Calculated properties

Compound & Space group & Case & Method & Result \\
\hline
triclinic BaBiO$_{3}$ (barium bismuth oxide) & P$\bar{1}$ & germanium on the bismuth site (site 2 of 2), 1 in 6 & GGA-PBEsol & cell parameter a 6.034 Å; b lattice parameter 6.039 Å; lattice parameter c 6.056 Å; average of the 6 shortest interatomic distances from the doping site 1.967 Å; relative change in volume per atom -4.423 % \\
cubic Si (elemental silicon) & Ia$\bar{3}$ & tungsten at a substitutional site, 1 in 64 & r²SCAN & cell parameter a 6.644 Å; average of the 4 shortest interatomic distances from the doping site 2.467 Å; relative change in volume per atom -0.139 % \\